First-principles data

When ordered Cd0.5Zn0.5Se0.5S0.5 (P3m1) is calculated with r²SCAN, the field gradient Vzz (Cd) is 0.56 ×10²¹ V/m², the field gradient's asymmetry (Cd) is 0.00, the field gradient Vzz (Zn) is -1.33 ×10²¹ V/m², the field gradient's asymmetry (Zn) is 0.00, the quadrupole coupling size (Zn) is 3.92 MHz and the highest NQR line (Zn) is 1.17 MHz.

When V3WMo8 (Immm) is calculated with r²SCAN, the plasma frequency is 6.75 eV, the rms Fermi velocity is 7.23 ×10⁵ m/s, the resistivity times mean free path is 8.39 ×10⁻¹⁶ Ω m², the lowest plasma frequency is 6.64 eV, the highest plasma frequency is 6.83 eV and the resistivity times mean free path along best axis is 8.22 ×10⁻¹⁶ Ω m².

When FrCmSe2 (R-3m) is calculated with r2SCAN+rVV10, the theoretical band gap is 2.10 eV.

We ran r²SCAN on Y5Ru4Zn (P4/mmm) and found that its reflectance (450 nm) is 38 %, its reflectance (550 nm) is 46 %, its reflectance (633 nm) is 50 % and its reflectance (650 nm) is 51 %.

We ran r²SCAN on ScNiCu2 (I4/mmm) and found that its theoretical band gap is 0.00 eV.

When La3Mg7Ag2 (R-3m) is calculated with r²SCAN, the states at the Fermi level per eV per atom of its element (La 5d) is 1.74, the states at the Fermi level per eV per atom of its element (La 4f) is 0.15 and the states at the Fermi level per eV per atom of its element (Ag 4d) is 0.035.

When Nb6ZnIn (Cmmm) is calculated with r²SCAN (remark: metallic, and in good metals electrons carry most of the heat), the bulk over shear modulus is 2.73, the longitudinal sound speed is 5.33 km/s, the transverse sound speed is 2.65 km/s, the mean sound speed is 2.97 km/s, the Debye temperature is 338 K and the minimum lattice thermal conductivity is 0.87 W/(m K).

We ran r²SCAN on Ca4HgSn2 (R-3m) and found that its interband ε2 (3 eV) is 9.8 and its interband ε2 (5 eV) is 5.0.

When RbSrF3 (P4/mbm) is calculated with r2SCAN with spin–orbit coupling, the valence spin splitting is 0.00 meV, the valence spin splitting coefficient α is 0.00 eV Å, the conduction spin splitting is 0.00 meV and the conduction spin splitting coefficient α is 0.00 eV Å.

We ran r²SCAN on Hf3Cu4Si6 (I4/mmm) and found that its states at Fermi level with spin-orbit coupling is 0.21 per eV per atom and its cohesive energy with spin-orbit coupling is 5.19 eV/atom.

We ran r²SCAN on LaCu6Au6 (Immm) and found that its interband ε2 (0.5 eV) is 112, its interband ε2 (0.75 eV) is 80, its interband ε2 (1 eV) is 53, its interband ε2 (1.25 eV) is 29, its interband ε2 (1.5 eV) is 21 and its interband ε2 (2 eV) is 13.

We ran r²SCAN on Zr2CoCuSn2 (P3m1) and found that its mean Bader basin volume (Zr) is 15.4 Å³, its mean Bader basin volume (Co) is 16.8 Å³, its mean Bader basin volume (Cu) is 16.5 Å³ and its mean Bader basin volume (Sn) is 24.0 Å³.